Q: What does HSE06 on r2SCAN geometries give for the F-43m phase of GaAs with Si-for-Ga substitution at 6.25% of the Ga positions (doping level 1.4×10²¹ cm⁻³) (periodic array of neutral dopants, at the undoped r2SCAN lattice, no spin-orbit coupling) (remark: this method missed its lab check)?
A: The calculated Δ(E<sub>C</sub> − E<sub>V</sub>) on doping for the host-like band edges is -0.085 eV.

Task: estimate the vdW-DF2 result for H<sub>2</sub>O<sub>2</sub> on unpassivated, bare W(110) (coverage 0.88 per nm², reacted: split into 2 × OH (on W), 1 O-O bond opened) (remark: the same calculation in r2SCAN+rVV10 missed its lab check; other products may be lower).
Answer: energy of reactive adsorption from the gas phase, negative for exothermic adsorption -5.72 eV

Task: estimate the r2SCAN meta-GGA result for Mg at the Σ5 (210)[001] symmetric tilt grain boundary in fcc Rh (substituting for Rh 1.9 Å from the boundary plane, one solute atom per 0.81 nm²) (remark: this method missed its lab check).
Answer: E<sub>seg</sub> vs. substitutional solute in bulk Rh (E<sub>seg</sub> < 0: segregation favored) -0.28 eV

Task: estimate the transition-state theory on r2SCAN+rVV10 result for the reaction Ru(tmm)(CO)3 → Ru(tmm)(CO)2* + CO* (Ru(tmm)(CO)3 = tricarbonyl(trimethylenemethane)ruthenium) at a full inhibitor layer of hexafluoroacetylacetone (enol) (bound by Hhfac → C5HO2F6* + ½ H2; 2.8 per nm²), less one molecule per cell, on clean TiN(100) surface (1.78 nm² cell, gas at 10 Pa) (remark: not checked against measurements; its electronic state is in doubt; the inhibitors move aside, over an unknown barrier; the product can fall back, so it assumes a further step that takes 1 s; with estimated vibrations).
Answer: log10 of net reaction events per site per second at 150 °C, disregarding competing reactions -16.9, log10 of net reaction events per site per second at 250 °C, disregarding competing reactions -16.3 and log10 of net reaction events per site per second at 350 °C, disregarding competing reactions -15.8

Task: estimate the LAK on r2SCAN geometries result for an O atom (bonded to 2 In and 1 Zn; 2.98 Å from the defect) at interstitial H (charge -1; as a hydroxyl; nearest metals In at 2.3 Å, Zn at 2.5 Å, In at 2.6 Å, Zn at 2.8 Å and In at 2.9 Å) in amorphous InGaZnO_x (In/Ga/Zn molar ratio 4/2/3) (remark: such values missed their lab check; a learned potential made the glass; metals trap two of the electrons, and in HSE06 such forms are almost never as stable as charge +1; includes a lasting rearrangement of the glass).
Answer: ¹⁷O quadrupole coupling C_Q (eQV_zz/h) 5.16 MHz

Q: What does r2SCAN+rVV10 give for the etch step (*N)2(*NH)SiBr + HF(g) → (*N)2SiBrF···*NH2 (HF adding across the Si-N back bond (to *NH)) on β-Si<sub>3</sub>N<sub>4</sub>(0001) (NH<sub>2</sub>: 6.0 nm⁻², NH: 6.0 nm⁻²) (1.50 nm² cell) (remark: charges from the smooth valence density)?
A: The transition-state Bader charge q of the reacting silicon atom is 2.97 e, the transition-state Bader charge q of the reacting nitrogen atom is -1.92 e, the transition-state Bader charge q of the reacting fluorine atom is -0.82 e and the transition-state Bader charge q of the reacting hydrogen atom is 0.57 e.

Q: What does r2SCAN ΔSCF on r2SCAN+rVV10 geometries give for a Si atom (in C3H9Si; bonded to 3 C, and to O of the surface) of reacted SiMe3Cl (split into C3H9Si (on O) and Cl (on Ti)) on pristine anatase TiO<sub>2</sub>(101) (coverage 0.86 per nm²) (remark: its lab check passed, but had no case like this; other products may be lower)?
A: The Si 2p3/2 core-level binding energy (CLBE, from the surface's pre-adsorption vacuum level, aligned to one measured peak) is 106.28 eV.

Q: What does HSE06 ΔSCF on r2SCAN geometries give for a metal with a share of the trapped electrons at interstitial H (charge -1; with two electrons trapped on metals) in InGaZnO<sub>4</sub> (amorphous, low density, 5.24 g/cm³) (remark: not checked against measurements; a learned potential made the glass; some sites may ionize in a larger cell; most sites include a lasting rearrangement of the glass; most sites are probably less stable than at charge +1)?
A: The 1σ scatter in ΔE<sub>B</sub>(Zn 2p) over 4 sites where the atom is Zn is 0.39 eV.

Task: estimate the r2SCAN+rVV10 result for the reaction Si-O + H2O → Si-OH + H-O of one molecule with one Si-O bond in H-free amorphous silicon oxycarbide with 9 at.% C (Si<sub>42</sub>C<sub>10</sub>O<sub>64</sub> model) (at one 1.61 Å bond picked as typical, with the attacked Si bonded to 4 O, and the leaving O to 2 Si at an angle of 129° to the bond) (remark: barely checked against measurements; the glass is a bond-switching model; probably about 0.2 eV too low, to judge by coupled cluster on molecules; the attacked bond doesn't fully break).
Answer: energy of the transition state with respect to the separated reactants (free molecule and glass) 1.29 eV and activation energy E<sub>a</sub> from the lowest-energy pre-reaction state at the bond 1.76 eV

Task: estimate the ωB97M-V//ωB97X-D3(BJ) result for gas-phase negative ion formation via e⁻ + C<sub>2</sub>F<sub>5</sub>COF → CF<sub>3</sub>CF<sub>2</sub>CO + F⁻ (parent molecule: pentafluoropropionyl fluoride) (remark: not checked against measurements).
Answer: thermodynamic energy threshold E<sub>thr</sub> at 0 K 1.73 eV

Q: What does HSE06 ΔSCF give for an O atom (bonded to 2 Al at 1.69 to 1.70 Å with an angle of 136°; 3.7 Å from the defect's centre; 1.9 Å into the amorphous Al2O3 from the interface) at an O vacancy (charge +2; 4.2 Å into the amorphous Al2O3 from the interface) in a stack of a-Al<sub>2</sub>O<sub>3</sub>-coated a-In<sub>3</sub>GaZn<sub>2</sub>O<sub>8</sub> (remark: atoms' shifts narrowly missed their lab check; one small model of the interface; includes a wider rearrangement of the stack)?
A: The O 1s core-level shift relative to the same atom in the defect-free structure is 0.19 eV.

Q: What does LAK on r2SCAN geometries give for Sn-doped Si (Fd-3m, 7.7×10²⁰ cm⁻³, 1.56 at.% substitutional Sn) (periodic array of neutral dopants, at the undoped r2SCAN lattice, no spin-orbit coupling) (remark: the same calculation in HSE06 missed its lab check)?
A: The calculated Δ(E<sub>C</sub> − E<sub>V</sub>) on doping for the host-like band edges is -0.045 eV.